Computed values

- orthorhombic CuDy2RbSe4 in Cmcm, No. 63: HSE06 (remark: 4f levels left out) computed least direct gap 1.91 eV
- tetragonal AgPd3Sr2Sb4 in P-4m2, No. 115: r²SCAN states at the Fermi level 0.38 per eV per atom
- cubic In2Mg6N in Fm-3m, No. 225: r²SCAN reflectance (450 nm) 65 %, reflectance (550 nm) 57 %, reflectance (633 nm) 59 %, reflectance (650 nm) 57 %
- RbAg(HF2)2 in I222: r²SCAN electron effective mass 0.61 m_e
- trigonal V2NbSrO8 in P-3m1, No. 164: r2SCAN+U interband ε2 (0.5 eV) 6.7, interband ε2 (0.75 eV) 7.2, interband ε2 (1 eV) 4.6, interband ε2 (1.25 eV) 1.2, interband ε2 (1.5 eV) 0.40, interband ε2 (2 eV) 0.13
- orthorhombic Au2V in Immm, No. 71: r²SCAN mean Bader charge (V) 1.26 e, mean Bader charge (Au) -0.63 e
- orthorhombic TiUBa2Te7 in Pnma, No. 62: r2SCAN+rVV10 nearest neighbours (Ti–Te) 2.80 Å, nearest neighbours (Te–Te) 3.08 Å, nearest neighbours (U–Te) 3.13 Å, nearest neighbours (Ba–Te) 3.55 Å
- EuB5O7F3 in Cmc21: r²SCAN formation energy -2.92 eV/atom
- Sn3Sb8 in R-3m: r2SCAN+rVV10 formation energy 0.01 eV/atom
- Ruddlesden–Popper Mn2LaSr2O7: r2SCAN+U magnetic moment 0.58 μB/atom
- rhombohedral Fe9Zr2Y in R-3m, No. 166: r²SCAN resistivity times mean free path along worst axis 31.6 ×10⁻¹⁶ Ω m², spin polarisation of current 10 %
- SrEuTe2 in R-3m: r2SCAN+rVV10 quadrupole coupling size (Eu) 6.56 MHz, highest NQR line (Eu) 1.97 MHz, field gradient Vzz (Te) 0.01 ×10²¹ V/m²